Calculated properties

According to r²SCAN, IrAu₃Zn₄ [Pmm2] has a bulk modulus K of 149 GPa.

At the r²SCAN level, ScCoGa₅ [P4/mmm] shows a bulk modulus K of 105 GPa.

At the r²SCAN level, Eu₃Pb [Pm3̄m] shows a bulk modulus K of 28 GPa.

According to r²SCAN+rVV10, Cs₂TlBiCl₆ [P2₁/c] has a bulk modulus K of 18 GPa.

According to r²SCAN, EuY₃In₄ [I4/mmm] has a bulk modulus K of 56 GPa.

At the PBE level, willemite-II Si₃N₄ [I4̄3d] shows a bulk modulus K of 251 GPa. Measurements on Si3N4 (β, P63/m) find a bulk modulus of 234 GPa (ceramic, hot-pressed, textured).

At the r²SCAN level, HfSiO₄ [I4₁/amd] shows a bulk modulus K of 237 GPa.

At the PBE level, orthorhombic BaPbO₃ shows a bulk modulus K of 97 GPa.

At the PBE level, V₃Ir₅ [Cmmm] shows a bulk modulus K of 292 GPa.

At the r²SCAN level, TiMo₂C₂ [Pbcn] shows a bulk modulus K of 263 GPa.

According to r²SCAN, cubic Heusler LuPt₂In has a bulk modulus K of 146 GPa.

At the r²SCAN level, Nb2NH [P3m1] shows a bulk modulus K of 229 GPa.